Formula  Symmetry  System  Method  Result
CsMg4SbBi2  P4/mmm  -  LDA  elastic tensor component C13 13.37 GPa; elastic tensor component C33 34.91 GPa; elastic tensor component C44 12.91 GPa; Poisson's ratio νH in the Hill approximation 0.237; longitudinal wave speed cL in a polycrystal 3.017 km s⁻¹; polycrystalline transverse sound velocity 1.772 km s⁻¹
Ba2GaO3Cl  P4/nmm  -  GGA-PBEsol  elastic tensor component C13 40.94 GPa; elastic tensor component C33 80.99 GPa; elastic tensor component C44 33.42 GPa; Poisson's ratio νH in the Hill approximation 0.273; longitudinal wave speed cL in a polycrystal 4.499 km s⁻¹; polycrystalline transverse sound velocity 2.512 km s⁻¹
Sr2BaAl  P4mm  -  HISS  elastic tensor component C13 10.70 GPa; elastic tensor component C33 21.15 GPa; elastic tensor component C44 13.39 GPa; Poisson's ratio νH in the Hill approximation 0.204; longitudinal wave speed cL in a polycrystal 3.178 km s⁻¹; polycrystalline transverse sound velocity 1.938 km s⁻¹
NaCaP  P-62m  -  GGA-PBEsol  elastic tensor component C13 22.64 GPa; elastic tensor component C33 100.1 GPa; elastic tensor component C44 34.69 GPa; Poisson's ratio νH in the Hill approximation 0.206; longitudinal wave speed cL in a polycrystal 6.191 km s⁻¹; polycrystalline transverse sound velocity 3.766 km s⁻¹
LuNiCuZn  R3m  -  GGA-PBEsol  elastic tensor component C13 60.30 GPa; elastic tensor component C33 104.9 GPa; elastic tensor component C44 36.86 GPa; ħω_p (directional average) 5.961 eV; free-carrier plasma energy in the ab plane 6.643 eV; free-carrier plasma energy in the c direction 4.284 eV
MgSnS2  P63mc  -  rVV10  elastic tensor component C13 23.10 GPa; elastic tensor component C33 73.67 GPa; elastic tensor component C44 8.49 GPa; Poisson's ratio νH in the Hill approximation 0.360; longitudinal wave speed cL in a polycrystal 4.111 km s⁻¹; polycrystalline transverse sound velocity 1.921 km s⁻¹
ScZn3AlO6  R3m  -  GGA-PBEsol  elastic tensor component C13 116.5 GPa; elastic tensor component C33 287.0 GPa; elastic tensor component C44 45.97 GPa; Poisson's ratio νH in the Hill approximation 0.348; longitudinal wave speed cL in a polycrystal 7.046 km s⁻¹; polycrystalline transverse sound velocity 3.405 km s⁻¹
NaAlBiH  P63mc  -  GGA-PBEsol  elastic tensor component C13 11.11 GPa; elastic tensor component C33 30.15 GPa; elastic tensor component C44 12.17 GPa; Poisson's ratio νH in the Hill approximation 0.239; longitudinal wave speed cL in a polycrystal 3.175 km s⁻¹; polycrystalline transverse sound velocity 1.860 km s⁻¹
HgInAlTe4  I-4  -  GGA-PBEsol  elastic tensor component C13 23.59 GPa; elastic tensor component C33 39.65 GPa; elastic tensor component C44 22.50 GPa; Poisson's ratio νH in the Hill approximation 0.274; longitudinal wave speed cL in a polycrystal 2.787 km s⁻¹; polycrystalline transverse sound velocity 1.556 km s⁻¹
Ba2Mg  I4/mmm  -  HSE  elastic tensor component C13 8.54 GPa; elastic tensor component C33 17.58 GPa; elastic tensor component C44 10.28 GPa; Poisson's ratio νH in the Hill approximation 0.223; longitudinal wave speed cL in a polycrystal 2.675 km s⁻¹; polycrystalline transverse sound velocity 1.597 km s⁻¹
KCoSe2  R3m  -  GGA-PBEsol  elastic tensor component C13 31.25 GPa; elastic tensor component C33 90.36 GPa; elastic tensor component C44 28.38 GPa; Poisson's ratio νH in the Hill approximation 0.261; longitudinal wave speed cL in a polycrystal 4.511 km s⁻¹; polycrystalline transverse sound velocity 2.566 km s⁻¹
W2GaP  P4mm  -  HSE  elastic tensor component C13 118.7 GPa; elastic tensor component C33 235.1 GPa; elastic tensor component C44 175.4 GPa; Poisson's ratio νH in the Hill approximation 0.183; longitudinal wave speed cL in a polycrystal 5.373 km s⁻¹; polycrystalline transverse sound velocity 3.346 km s⁻¹
CaTiTeO6  P312  -  GGA-PBEsol  elastic tensor component C13 56.31 GPa; elastic tensor component C33 113.2 GPa; elastic tensor component C44 42.94 GPa; Poisson's ratio νH in the Hill approximation 0.296; longitudinal wave speed cL in a polycrystal 6.197 km s⁻¹; polycrystalline transverse sound velocity 3.336 km s⁻¹
LiBeP  P63/mmc  -  GGA-PBEsol  elastic tensor component C13 15.98 GPa; elastic tensor component C33 49.20 GPa; elastic tensor component C44 27.22 GPa; Poisson's ratio νH in the Hill approximation 0.185; longitudinal wave speed cL in a polycrystal 7.911 km s⁻¹; polycrystalline transverse sound velocity 4.918 km s⁻¹
LaEuPo2  P4/mmm  -  HSEsol  elastic tensor component C13 9.22 GPa; elastic tensor component C33 118.2 GPa; elastic tensor component C44 13.35 GPa; largest single-site spin moment (m_max) 6.988 μ_B; Poisson's ratio νH in the Hill approximation 0.276; longitudinal wave speed cL in a polycrystal 3.082 km s⁻¹
TiCu2  P6/mmm  -  r²SCAN  elastic tensor component C13 83.37 GPa; elastic tensor component C33 240.1 GPa; elastic tensor component C44 41.27 GPa; Poisson's ratio νH in the Hill approximation 0.316; longitudinal wave speed cL in a polycrystal 5.580 km s⁻¹; polycrystalline transverse sound velocity 2.896 km s⁻¹
Sc2HfCu  P4/mmm  -  GGA-PBEsol  elastic tensor component C13 66.70 GPa; elastic tensor component C33 119.4 GPa; elastic tensor component C44 57.69 GPa; ħω_p (directional average) 3.878 eV; free-carrier plasma energy in the ab plane 4.123 eV; free-carrier plasma energy in the c direction 3.335 eV
ScPd2Sb  I4/mmm  -  GGA-PBEsol  elastic tensor component C13 130.1 GPa; elastic tensor component C33 156.3 GPa; elastic tensor component C44 50.37 GPa; free-carrier plasma energy in the c direction 1.780 eV; bulk resistivity × MFP, directional mean 64.26 10⁻¹⁶ Ω m²; in-plane ρ0 × λ (⊥ c) 59.74 10⁻¹⁶ Ω m²
WIr  P4/mmm  -  GGA-PBEsol  elastic tensor component C13 245.4 GPa; elastic tensor component C33 627.4 GPa; elastic tensor component C44 253.8 GPa; Poisson's ratio νH in the Hill approximation 0.261; longitudinal wave speed cL in a polycrystal 5.530 km s⁻¹; polycrystalline transverse sound velocity 3.145 km s⁻¹
Rh3Cu2In  P4/mmm  -  GGA-PBEsol  elastic tensor component C13 177.3 GPa; elastic tensor component C33 266.0 GPa; elastic tensor component C44 114.3 GPa; largest single-site spin moment (m_max) 0.603 μ_B; ħω_p (directional average) 4.918 eV; free-carrier plasma energy in the ab plane 5.022 eV
CsAsS2  R-3m  -  GGA-PBEsol  elastic tensor component C13 30.19 GPa; elastic tensor component C33 102.9 GPa; elastic tensor component C44 30.75 GPa; Poisson's ratio νH in the Hill approximation 0.242; longitudinal wave speed cL in a polycrystal 4.411 km s⁻¹; polycrystalline transverse sound velocity 2.575 km s⁻¹
TiV3  P4/mmm  -  vdW-DF3-opt1  elastic tensor component C13 141.6 GPa; elastic tensor component C33 227.3 GPa; elastic tensor component C44 16.44 GPa; Poisson's ratio νH in the Hill approximation 0.427; longitudinal wave speed cL in a polycrystal 5.825 km s⁻¹; polycrystalline transverse sound velocity 2.083 km s⁻¹
RbLaSeTe  R3m  -  GGA-PBEsol  elastic tensor component C13 19.61 GPa; elastic tensor component C33 46.27 GPa; elastic tensor component C44 18.63 GPa; Poisson's ratio νH in the Hill approximation 0.262; longitudinal wave speed cL in a polycrystal 3.287 km s⁻¹; polycrystalline transverse sound velocity 1.866 km s⁻¹
MoCu2  P6/mmm  -  HSE  elastic tensor component C13 102.0 GPa; elastic tensor component C33 441.1 GPa; elastic tensor component C44 57.74 GPa; Poisson's ratio νH in the Hill approximation 0.309; longitudinal wave speed cL in a polycrystal 5.646 km s⁻¹; polycrystalline transverse sound velocity 2.970 km s⁻¹
Ni6CoSb  P-6m2  -  GGA-PBEsol  elastic tensor component C13 133.7 GPa; elastic tensor component C33 360.8 GPa; elastic tensor component C44 59.83 GPa; largest single-site spin moment (m_max) 1.895 μ_B; Poisson's ratio νH in the Hill approximation 0.334; longitudinal wave speed cL in a polycrystal 5.696 km s⁻¹
LiSrP  P4/nmm  -  HISS+SOC  elastic tensor component C13 32.58 GPa; elastic tensor component C33 65.00 GPa; elastic tensor component C44 37.74 GPa; Poisson's ratio νH in the Hill approximation 0.210; longitudinal wave speed cL in a polycrystal 5.439 km s⁻¹; polycrystalline transverse sound velocity 3.295 km s⁻¹
ZrMoN2  P-6m2  -  GGA-PBEsol  elastic tensor component C13 232.4 GPa; elastic tensor component C33 432.8 GPa; elastic tensor component C44 147.7 GPa; Poisson's ratio νH in the Hill approximation 0.305; longitudinal wave speed cL in a polycrystal 7.633 km s⁻¹; polycrystalline transverse sound velocity 4.041 km s⁻¹
PdBaAs  P-6m2  cell parameters taken from LiBaAs  GGA-PBEsol  elastic tensor component C13 35.94 GPa; elastic tensor component C33 67.94 GPa; elastic tensor component C44 24.53 GPa; Poisson's ratio νH in the Hill approximation 0.306; longitudinal wave speed cL in a polycrystal 3.560 km s⁻¹; polycrystalline transverse sound velocity 1.882 km s⁻¹
ZrNi2Cu  P4/mmm  -  GGA-PBEsol  elastic tensor component C13 110.6 GPa; elastic tensor component C33 316.9 GPa; elastic tensor component C44 63.86 GPa; ħω_p (directional average) 4.196 eV; free-carrier plasma energy in the ab plane 4.642 eV; free-carrier plasma energy in the c direction 3.115 eV
SrBeSbH  P3m1  -  GGA-PBEsol  elastic tensor component C13 24.77 GPa; elastic tensor component C33 78.29 GPa; elastic tensor component C44 42.36 GPa; Poisson's ratio νH in the Hill approximation 0.184; longitudinal wave speed cL in a polycrystal 4.715 km s⁻¹; polycrystalline transverse sound velocity 2.933 km s⁻¹
Ba2PdH4  I4/mmm  -  HSE  elastic tensor component C13 17.47 GPa; elastic tensor component C33 52.00 GPa; elastic tensor component C44 4.70 GPa; Poisson's ratio νH in the Hill approximation 0.335; longitudinal wave speed cL in a polycrystal 3.006 km s⁻¹; polycrystalline transverse sound velocity 1.498 km s⁻¹
KMoCl6  R-3  -  GGA-PBEsol  elastic tensor component C13 5.94 GPa; elastic tensor component C33 16.95 GPa; elastic tensor component C44 3.85 GPa; largest single-site spin moment (m_max) 0.723 μ_B; Poisson's ratio νH in the Hill approximation 0.361; longitudinal wave speed cL in a polycrystal 2.335 km s⁻¹